Calculations on an ordered monolayer of the amine C18H39N (R-NH2 → RNH2*, R = octadecyl) on bare tetragonal SrTiO3(001), TiO2-ended with r2SCAN+rVV10 on rev-vdW-DF2 geometries (remark: this kind of calculation missed its lab check) yield a grafting density σ with the lower energy per molecule (tested at 3.3 and 4.95) of 3.30 molecules/nm². Calculations on an ordered monolayer of the carboxylic acid C7H5F9O2 (R-COOH → RCOO* + H*, R = 1H,1H,2H,2H-perfluorohexyl, H* on a surface anion) on clean alpha-Al2O3 (0001) with r2SCAN+rVV10 on rev-vdW-DF2 geometries (remark: this kind of calculation missed its lab check; at one density or more, includes a rearrangement of the surface; at one density or more, a surface atom has sunk, which raises the work function, and another form may be as low) yield a grafting density σ with minimum energy per molecule (σ = 2.04, 2.56 or 3.41) of 2.04 molecules/nm². Calculations on an ordered monolayer of the aminosilane C11H19NSi (O-H* + R-SiMe2(NMe2) → O-SiMe2R* + HNMe2, R = benzyl) on SiO2(0001) (α-quartz, 9.7 geminal SiOH/nm²) with optB88-vdW on rev-vdW-DF2 geometries (remark: this kind of calculation missed its lab check) yield a grafting density σ with minimum energy per molecule (σ = 1.95, 2.44 or 3.25) of 2.44 molecules/nm². With rev-vdW-DF2, we obtain for an ordered monolayer of C6H6O (R-OH → RO* + H*, R = phenyl, H* on a surface anion) on bare Ga2O3(010) in its β phase (remark: this kind of calculation missed its lab check; at one density or more, includes a rearrangement of the surface) a grafting density σ with minimum energy per molecule (σ = 1.46, 2.91 or 4.37) of 1.46 molecules/nm².